First-principles data

Crystal, Space group, Case, Theory, Remark, Result
BiSbTe3, P2/m, "Pt on Bi's site, an ordered alloy, with the pure elements as reservoirs", HSE06, an unsure finite-size correction; a hybrid suits this metal reservoir poorly; not checked against measurements, formation energy with Fermi level in mid gap 0.39 eV; most stable charge with Fermi level in mid gap 1 e; formation energy with Fermi level at valence band top (charge +1) 0.07 eV; formation energy with Fermi level at valence band top (charge -1) 0.80 eV
Aurivillius-phase SrBi2Ta2O9, Cmc21, "Na on Bi's site, with the pure elements as reservoirs", rev-vdW-DF2 with HSE06 band edges, not checked against measurements, formation energy with Fermi level in mid gap 0.55 eV; most stable charge with Fermi level in mid gap -2 e
Al1 Ga3 P4, "P-43m, No. 215", "interstitial Pd, atomically ordered alloy, each species in equilibrium with its pure elemental phase", r2SCAN with HSE06 band edges, a lower state may be missing; not checked against measurements, formation energy with Fermi level in mid gap 1.21 eV; most stable charge with Fermi level in mid gap 0.00 e
Mg1 Se8 Zn7, "F-43m, No. 216", "substitutional Ge impurity at the Zn site, ordered alloy, Wyckoff position 4b coordinated by 4 Se atoms at 2.47 Å on average, using elemental reservoirs", HSE06, not checked against measurements, formation energy with Fermi level in mid gap 2.40 eV; most stable charge with Fermi level in mid gap 1 e; formation energy with Fermi level at valence band top (charge +2) 0.07 eV; formation energy with Fermi level at valence band top (charge +1) 1.16 eV; formation energy with Fermi level at valence band top (charge 0) 2.49 eV
Mg1 O2 Zn1, "Pmc21, No. 26", "substitutional C impurity at the O site, ordered alloy structure, 2a position with a local environment of 2 Mg and 2 Zn at distances averaging 1.98 Å, each μ fixed at its elemental reference value", HSE06, not checked against measurements, formation energy with Fermi level in mid gap 7.87 eV; most stable charge with Fermi level in mid gap 2 e; formation energy with Fermi level at valence band top (charge +4) 0.64 eV; formation energy with Fermi level at valence band top (charge +3) 2.25 eV; formation energy with Fermi level at valence band top (charge +2) 4.00 eV; formation energy with Fermi level at valence band top (charge 0) 8.49 eV
α-SnO, -, "substitutional Ce impurity at the Sn site, μ_i = μ_i(pure element) for every species", r2SCAN+rVV10 with HSE06 band edges, an unsure finite-size correction; not checked against measurements, formation energy with Fermi level in mid gap -3.68 eV; most stable charge with Fermi level in mid gap 1 e
Cd1 Mg3 Te4, "P-43m, No. 215", "substitutional Ge impurity at the Te site, chemically ordered alloy, growth conditions giving the lowest formation energy, Δμ(Ge) = 0 eV, Δμ(Te) = -1.03 eV with respect to elemental Ge and Te", r2SCAN+rVV10 with HSE06 band edges, not checked against measurements, formation energy with Fermi level in mid gap 2.76 eV
rhombohedral Bi2Se3, R-3m, "Br on Se's site, on the 6c site with 3 Bi neighbours at a mean 2.85 Å, with the pure elements as reservoirs", HSE06, not checked against measurements, formation energy with Fermi level in mid gap -0.59 eV; most stable charge with Fermi level in mid gap 1 e; formation energy with Fermi level at valence band top (charge +1) -1.01 eV
Al8SbAs7, F-43m, "Se on Sb's site, an ordered alloy, with the pure elements as reservoirs", HSE06, not checked against measurements, formation energy with Fermi level in mid gap -1.41 eV; most stable charge with Fermi level in mid gap 1 e; formation energy with Fermi level at valence band top (charge +1) -2.24 eV
cristobalite-like GeSe2, "I-42d, No. 122", "interstitial N, μ_i = μ_i(pure element) for every species", HSE06, a lower state may be missing; not checked against measurements, formation energy with Fermi level in mid gap 2.55 eV; most stable charge with Fermi level in mid gap 0.00 e; formation energy with Fermi level at valence band top (charge +1) 1.64 eV; formation energy with Fermi level at valence band top (charge 0) 2.55 eV; formation energy with Fermi level at valence band top (charge -1) 3.98 eV
α-BeO, -, "substitutional Bi impurity at the Be site, μ_i = μ_i(pure element) for every species", rev-vdW-DF2 with HSE06 band edges, not converged with the cell's size; not checked against measurements, formation energy with Fermi level in mid gap 11.21 eV; most stable charge with Fermi level in mid gap 1 e
hawleyite (CdS), -, "substitutional Ba impurity at the Cd site, μ_i = μ_i(pure element) for every species", HSE06, not checked against measurements, formation energy with Fermi level in mid gap -1.92 eV; most stable charge with Fermi level in mid gap 0.00 e; formation energy with Fermi level at valence band top (charge +2) -2.05 eV; formation energy with Fermi level at valence band top (charge 0) -1.92 eV
Al4Sb3As, P-43m, "P on As's site, an ordered alloy, with the pure elements as reservoirs", r2SCAN+rVV10 with HSE06 band edges, not checked against measurements, formation energy with Fermi level in mid gap -0.04 eV; most stable charge with Fermi level in mid gap 0.00 e
3C-GaP, -, "substitutional Er impurity at the Ga site, μ_i = μ_i(pure element) for every species", HSE06, the guest's 4f shell is frozen; not checked against measurements, formation energy with Fermi level in mid gap -0.09 eV; most stable charge with Fermi level in mid gap 0.00 e; formation energy with Fermi level at valence band top (charge 0) -0.09 eV
hexagonal La2O3, -, "substitutional Ba impurity at the La site, μ_i = μ_i(pure element) for every species", rev-vdW-DF2 with HSE06 band edges, not checked against measurements, formation energy with Fermi level in mid gap 2.24 eV; most stable charge with Fermi level in mid gap -1 e
O3 W1, "P21/c, No. 14", "substitutional Au impurity at the W site, μ_i = μ_i(pure element) for every species", r2SCAN with HSE06 band edges, not checked against measurements, formation energy with Fermi level in mid gap 12.30 eV; most stable charge with Fermi level in mid gap -1 e
tetragonal perovskite BaTiO3, -, "interstitial Pd, μ_i = μ_i(pure element) for every species", HSE06, the perfect host is probably unstable at 0 K; a lower state may be missing; a hybrid suits this metal reservoir poorly; not checked against measurements, formation energy with Fermi level in mid gap 2.57 eV; most stable charge with Fermi level in mid gap 2 e; formation energy with Fermi level at valence band top (charge +3) -0.89 eV; formation energy with Fermi level at valence band top (charge +2) -0.78 eV; formation energy with Fermi level at valence band top (charge +1) 2.15 eV; formation energy with Fermi level at valence band top (charge 0) 5.37 eV
Ge4 S1 Se3, "P-1, No. 2", "substitutional O impurity at the S site, atomically ordered alloy, each species in equilibrium with its pure elemental phase", HSE06, not checked against measurements, formation energy with Fermi level in mid gap -1.02 eV; most stable charge with Fermi level in mid gap 0.00 e; formation energy with Fermi level at valence band top (charge 0) -1.02 eV
HfZrO4, P21, "interstitial Fe, an ordered alloy, with the pure elements as reservoirs", rev-vdW-DF2 with HSE06 band edges, a lower state may be missing; not checked against measurements, formation energy with Fermi level in mid gap 3.21 eV; most stable charge with Fermi level in mid gap 2 e
rhombohedral Bi2Te3, R-3m, "K on Bi's site, with the pure elements as reservoirs", r2SCAN+rVV10 with HSE06 band edges, not checked against measurements, formation energy with Fermi level in mid gap -0.81 eV; most stable charge with Fermi level in mid gap -2 e
2H-MoTe2, P63/mmc, "Ca on Mo's site, with the pure elements as reservoirs", rev-vdW-DF2 with HSE06 band edges, not checked against measurements, formation energy with Fermi level in mid gap 0.61 eV; most stable charge with Fermi level in mid gap -1 e
galena (PbS), Fm-3m, "interstitial Ag, with the pure elements as reservoirs", r2SCAN+rVV10 with HSE06 band edges, a lower state may be missing; not checked against measurements, formation energy with Fermi level in mid gap 1.37 eV; most stable charge with Fermi level in mid gap 1 e
Al3 In1 P4, "P-43m, No. 215", "substitutional Pt impurity at the In site, atomically ordered alloy, each species in equilibrium with its pure elemental phase", r2SCAN with HSE06 band edges, not checked against measurements, formation energy with Fermi level in mid gap 1.76 eV; most stable charge with Fermi level in mid gap 0.00 e
rock-salt PbSe, Fm-3m, "Ag on Pb's site, with the pure elements as reservoirs", rev-vdW-DF2 with HSE06 band edges, not checked against measurements, formation energy with Fermi level in mid gap 1.08 eV; most stable charge with Fermi level in mid gap -1 e
Al3 As4 In1, "P-43m, No. 215", "substitutional Ta impurity at the In site, atomically ordered alloy, each species in equilibrium with its pure elemental phase", r2SCAN with HSE06 band edges, not checked against measurements, formation energy with Fermi level in mid gap 2.26 eV; most stable charge with Fermi level in mid gap 0.00 e
MgZn3Se4, P-43m, "La on Mg's site, an ordered alloy, with the pure elements as reservoirs", HSE06, a hybrid suits this metal reservoir poorly; not checked against measurements, formation energy with Fermi level in mid gap -0.70 eV; most stable charge with Fermi level in mid gap 1 e; formation energy with Fermi level at valence band top (charge +1) -2.02 eV
Mg1 Se2 Zn1, "P-4m2, No. 115", "substitutional As impurity at the Mg site, atomically ordered alloy, each species in equilibrium with its pure elemental phase", rev-vdW-DF2 with HSE06 band edges, not checked against measurements, formation energy with Fermi level in mid gap 3.44 eV; most stable charge with Fermi level in mid gap 1 e
As2Se3, C2/m, "Ir on As's site, on the 4i site with 6 Se neighbours at a mean 2.68 Å, with the pure elements as reservoirs", r2SCAN+rVV10 with HSE06 band edges, not checked against measurements, formation energy with Fermi level in mid gap -0.64 eV; most stable charge with Fermi level in mid gap 0.00 e
cuprite Cu2O, -, "substitutional Nb impurity at the Cu site, μ_i = μ_i(pure element) for every species", rev-vdW-DF2 with HSE06 band edges, not checked against measurements, formation energy with Fermi level in mid gap 0.11 eV; most stable charge with Fermi level in mid gap 0.00 e
MgAl2O4 spinel, "Fd-3m, No. 227", "interstitial Ta, μ_i = μ_i(pure element) for every species", rev-vdW-DF2 with HSE06 band edges, a lower state may be missing; an unsure finite-size correction; not checked against measurements, formation energy with Fermi level in mid gap 6.51 eV; most stable charge with Fermi level in mid gap 4 e
Al1 As8 Ga7, "F-43m, No. 216", "substitutional Ba impurity at the Al site, atomically ordered alloy, each species in equilibrium with its pure elemental phase", r2SCAN with HSE06 band edges + a polaron self-interaction correction, not converged with the cell's size; not checked against measurements, formation energy with Fermi level in mid gap 2.05 eV; most stable charge with Fermi level in mid gap 0.00 e
S3 Se1 Zn4, "P-43m, No. 215", "interstitial F, atomically ordered alloy, each species in equilibrium with its pure elemental phase", r2SCAN with HSE06 band edges, a lower state may be missing; not checked against measurements, formation energy with Fermi level in mid gap -2.31 eV; most stable charge with Fermi level in mid gap -1 e